| Compound | Space group | Method | Electron effective mass [m₀] |
|---|---|---|---|
| CsBeBr3 | C2/m | r2SCAN+rVV10 | 0.35 |
| LuCuS2 | Pnma, #62 | DFT (r2SCAN) | 0.70 |
| TaSBr | F-43m, #216 | DFT (r2SCAN) | 2.60 |
| Rb2ZnCrS4 | Fddd, #70 | r2SCAN+rVV10 | 5.80 |
| C16H8Cl2N2O2S2 | P-1, #2 | r2SCAN+rVV10 | 2.20 |
| K2PdRh2O6 | C2/m, #12 | DFT (r2SCAN) | 3.90 |
| ordered K2.5Li0.5Bi | P63/mmc, #194 | r2SCAN+rVV10 | 0.15 |
| K3SmAc2Te6 | C2/m, #12 | r2SCAN+rVV10 | 0.51 |
| Sr3Y2UN6 | C2/m, #12 | DFT (r2SCAN) | 3.20 |
| LaCr(PO4)2 | P-3, #147 | r2SCAN+U | 10.00 |
| Ba2RhTaO6 | P63/mmc | DFT (r2SCAN) | 3.00 |
| MgScRhO4 | Imma | DFT (r2SCAN) | 0.70 |
| Ca2BiGaO6 | P21/c, #14 | DFT (r2SCAN) | 0.64 |
| K6Cd2O5 | Cm | DFT (r2SCAN) | 0.52 |
| Rb2KLiTe2 | Ibam | r2SCAN+rVV10 | 0.28 |
| HfSeS | C2/m, #12 | r2SCAN+rVV10 | 0.47 |
| Na6SnI8 | Fm-3m | r2SCAN+rVV10 | 0.53 |
| Sr5ZrTi4O15 | R-3m, #166 | DFT (r2SCAN) | 0.79 |
| (H3O)2SO4·6H2O | Cc | r2SCAN+rVV10 | 0.56 |
| diborane(6) | P21/c, #14 | r2SCAN+rVV10 | 2.00 |
| Fr2TeO2F4 | C2/m, #12 | DFT (r2SCAN) | 0.69 |
| KVBr4 | P-1, #2 | r2SCAN+U+rVV10 | 11.00 |
| C10H5IO3 | P-1, #2 | r2SCAN+rVV10 | 8.70 |
| CsPaSb2 | R-3m, #166 | r2SCAN+rVV10 | 14.00 |